{"formula": "gaseous MnI(CO)4", "case": "name: tetracarbonyliodomanganese", "xc": "binary-encounter-Bethe (BEB) theory on G0W0 levels//ωB97X-D3(BJ)", "remark": "not checked against measurements", "rate coefficient for ionization by electron impact (Maxwell–Boltzmann distribution, k_BT_e = 2 eV) [m³/s]": 7.6e-16, "rate coefficient for ionization by electron impact (Maxwell–Boltzmann distribution, k_BT_e = 3 eV) [m³/s]": 5e-15, "rate coefficient for ionization by electron impact (Maxwell–Boltzmann distribution, k_BT_e = 5 eV) [m³/s]": 2.8e-14, "rate coefficient for ionization by electron impact (Maxwell–Boltzmann distribution, k_BT_e = 10 eV) [m³/s]": 1.4e-13}